Task: estimate the HLE17 result for Cs6AgAuO2 (P-6m2).
Answer: calculated energy gap 2.18 eV

Task: estimate the r²SCAN result for the point defect Sn$_{\mathrm{Si}}$ (next to 3 Pd, 1 Si and 5 Ti) in Ti$_2$PdSi$_2$ (#12) (1 out of 12).
Answer: unit-cell edge length a 9.891 Å, lattice constant b 3.879 Å, cell parameter along the c axis 9.080 Å, ⟨d⟩ from the doped site to its 9 NNs 2.705 Å and ΔV$_{atom}$/V$_{atom}$ 2.662 %

Task: estimate the r²SCAN result for WPd$_6$In (#123).
Answer: unit-cell edge length a 3.939 Å and cell parameter along the c axis 7.977 Å

Task: estimate the PBEsol result for Ge substituting for Hg in HgTe (P3221) (1 in 12).
Answer: calculated gap between the highest occupied and lowest unoccupied levels 0.187 eV